First-principles data

Ni8InAu3Zn4 (Immm)
functional: PBEsol
mean atomic volume: 12.8 Å^3/atom

stannite Cu2CdSiTe4 (I-42m), As substituting for Cd, 1 in 4
functional: r2SCAN
a-axis length: 6.209 angstrom
lattice parameter c: 11.64 angstrom
average of the 4 shortest interatomic distances from the doping site: 2.826 angstrom
relative variation of the volume per atom: 0.197 %

hexagonal La2O2S(11-20) surface, 6.0 Å thick layer
functional: r2SCAN
E_surf: 1.03 J/m2

Fr2ZnTe2 (C2/c), Bi_Te, site fraction 1/12
functional: PBEsol
ΔE_sub: 2.12 eV

CsZnAs (P-6m2), neutral V_Zn, 36-atom host supercell
functional: RS-DDH
maximum atom-resolved spin moment: 0.180 μB

Sr6AuN (C2/m)
functional: r2SCAN
a-axis length: 7.332 angstrom
b: 12.67 angstrom
lattice parameter c: 7.161 angstrom

PtBi2 (Pnnm), (100) surface, 11.2 Å film
functional: r2SCAN
electronic density of states near the Fermi level (within about 0.2 eV): 0.383 states/eV per atom

Ca2Bi3(100) surface (C2/m), 12.0 Å thick layer
functional: PBEsol
vacuum work function: 4.22 eV

Ga2Al3N5 (I4/mmm), Zn_Al (site 1 of 2), site fraction 1/15
functional: DD-RSH-CAM
remark: doubtful
total spin moment ms of the cell: 0.500 μB
maximum atom-resolved spin moment: 0.095 μB

MnFe3CoNi (P4mm), (110) surface, 5.2 Å film
functional: PBEsol
remark: doubtful: the run may have ended in a false, metastable or unconverged electronic or spin state
magnetization M: 1.93 Bohr magnetons per atom

La5As4S (Fmmm), Bi_As (site 1 of 2), site fraction 1/12
functional: PBEsol
ΔE_sub: 1.51 eV

Co2Cu2Al3 (Cm), neutral Co-on-Al antisite (next to 2 Al, 5 Co and 3 Cu), 35-atom cell
functional: r2SCAN
electronic density of states near the Fermi level (within about 0.4 eV): 0.398 states/eV per atom
spin polarization near EF: -31.83 %
total spin moment ms of the cell: 14.94 μB
maximum atom-resolved spin moment: 1.843 μB